DFT results

Within r²SCAN, SrMg2PtIn (I4mm, tetragonal) is found to have an interband ε2 (3 eV) of 6.3 and an interband ε2 (5 eV) of 3.7.
Within r²SCAN, CaPdAg (Imma, orthorhombic) is found to have an interband ε2 (0.5 eV) of 24, an interband ε2 (0.75 eV) of 50, an interband ε2 (1 eV) of 51, an interband ε2 (1.25 eV) of 24, an interband ε2 (1.5 eV) of 17 and an interband ε2 (2 eV) of 12.
Sc2Mg3Zr2 (Cmmm, orthorhombic) was studied in r²SCAN, where its interband ε2 (0.5 eV) equals 97, its interband ε2 (0.75 eV) equals 55, its interband ε2 (1 eV) equals 48, its interband ε2 (1.25 eV) equals 41, its interband ε2 (1.5 eV) equals 40 and its interband ε2 (2 eV) equals 25.
Ti2RhPd5 (Pbam, orthorhombic) was studied in r²SCAN, where its interband ε2 (0.5 eV) equals 16, its interband ε2 (0.75 eV) equals 13, its interband ε2 (1 eV) equals 24, its interband ε2 (1.25 eV) equals 41, its interband ε2 (1.5 eV) equals 49 and its interband ε2 (2 eV) equals 50.
Ba2CaLaS4 (P2/m, monoclinic) was studied in r2SCAN+rVV10, where its interband ε2 (3 eV) equals 0.10 and its interband ε2 (5 eV) equals 4.5.
Mg3Ir2CuIn3 (P-62m, hexagonal) was studied in r²SCAN, where its interband ε2 (3 eV) equals 13 and its interband ε2 (5 eV) equals 5.9.
Within r²SCAN, Hf5Ti (P-62m) is found to have an interband ε2 (0.5 eV) of 20, an interband ε2 (0.75 eV) of 38, an interband ε2 (1 eV) of 44, an interband ε2 (1.25 eV) of 31, an interband ε2 (1.5 eV) of 30 and an interband ε2 (2 eV) of 26.
Within r²SCAN, La3TaPd12 (P4/mmm, tetragonal) is found to have an interband ε2 (0.5 eV) of 43, an interband ε2 (0.75 eV) of 11, an interband ε2 (1 eV) of 8.0, an interband ε2 (1.25 eV) of 14, an interband ε2 (1.5 eV) of 15 and an interband ε2 (2 eV) of 24.
ordered Mg0.5Zn1.5Ag (C2/m, monoclinic) was studied in r²SCAN, where its interband ε2 (0.5 eV) equals 61, its interband ε2 (0.75 eV) equals 49, its interband ε2 (1 eV) equals 33, its interband ε2 (1.25 eV) equals 29, its interband ε2 (1.5 eV) equals 24 and its interband ε2 (2 eV) equals 18.
Y2Pd5Ga4 (Fmmm, orthorhombic) was studied in r²SCAN, where its interband ε2 (0.5 eV) equals 99, its interband ε2 (0.75 eV) equals 62, its interband ε2 (1 eV) equals 26, its interband ε2 (1.25 eV) equals 19, its interband ε2 (1.5 eV) equals 16 and its interband ε2 (2 eV) equals 11.
Within r²SCAN, SbP5 (P2_1/m, monoclinic) is found to have an interband ε2 (3 eV) of 20 and an interband ε2 (5 eV) of 12.
Within r²SCAN, Sr2Pd3CuGe4 (P-4m2, tetragonal) is found to have an interband ε2 (3 eV) of 5.0 and an interband ε2 (5 eV) of 7.2.
V2In (I4/mmm, tetragonal) was studied in r²SCAN, where its interband ε2 (0.5 eV) equals 15, its interband ε2 (0.75 eV) equals 16, its interband ε2 (1 eV) equals 12, its interband ε2 (1.25 eV) equals 12, its interband ε2 (1.5 eV) equals 15 and its interband ε2 (2 eV) equals 27.
Within r2SCAN+rVV10, La4BiAs3 (Pmmm, orthorhombic) is found to have an interband ε2 (3 eV) of 9.6 and an interband ε2 (5 eV) of 8.9.
Within r2SCAN+rVV10, ScHf3Te8 (R-3m, rhombohedral) is found to have an interband ε2 (3 eV) of 4.3 and an interband ε2 (5 eV) of 8.6.
YbCoIn5 (P4/mmm) was studied in r²SCAN, where its interband ε2 (0.5 eV) equals 62, its interband ε2 (0.75 eV) equals 48, its interband ε2 (1 eV) equals 48, its interband ε2 (1.25 eV) equals 41, its interband ε2 (1.5 eV) equals 39 and its interband ε2 (2 eV) equals 34.
Within r²SCAN, CaIrP (Pmc2_1, orthorhombic) is found to have an interband ε2 (0.5 eV) of 53, an interband ε2 (0.75 eV) of 23, an interband ε2 (1 eV) of 11, an interband ε2 (1.25 eV) of 8.8, an interband ε2 (1.5 eV) of 13 and an interband ε2 (2 eV) of 9.1.
Within r²SCAN, BaAu4 (I4/mmm, tetragonal) is found to have an interband ε2 (0.5 eV) of 16, an interband ε2 (0.75 eV) of 16, an interband ε2 (1 eV) of 33, an interband ε2 (1.25 eV) of 44, an interband ε2 (1.5 eV) of 21 and an interband ε2 (2 eV) of 11.
Within r²SCAN, Fr2NaCdF6 (Fm-3m, cubic) is found to have an interband ε2 (0.5 eV) of 0.32, an interband ε2 (0.75 eV) of 1.6, an interband ε2 (1 eV) of 0.85, an interband ε2 (1.25 eV) of 1.5, an interband ε2 (1.5 eV) of 0.10 and an interband ε2 (2 eV) of 3.0.
Within r²SCAN, Pt2Zn (C2/m, monoclinic) is found to have an interband ε2 (3 eV) of 15 and an interband ε2 (5 eV) of 5.9.
Within r²SCAN, Ti2Ni3Si (P63/mmc) is found to have an interband ε2 (0.5 eV) of 85, an interband ε2 (0.75 eV) of 63, an interband ε2 (1 eV) of 42, an interband ε2 (1.25 eV) of 32, an interband ε2 (1.5 eV) of 28 and an interband ε2 (2 eV) of 25.
Zr2NiAl3 (R-3m, rhombohedral) was studied in r²SCAN, where its interband ε2 (0.5 eV) equals 91, its interband ε2 (0.75 eV) equals 57, its interband ε2 (1 eV) equals 42, its interband ε2 (1.25 eV) equals 31, its interband ε2 (1.5 eV) equals 28 and its interband ε2 (2 eV) equals 17.
Ca4RhP (P4/mmm, tetragonal) was studied in r²SCAN, where its interband ε2 (3 eV) equals 6.6 and its interband ε2 (5 eV) equals 4.5.
SrCaSbF2 (I4mm, tetragonal) was studied in r²SCAN, where its interband ε2 (3 eV) equals 0.06 and its interband ε2 (5 eV) equals 7.3.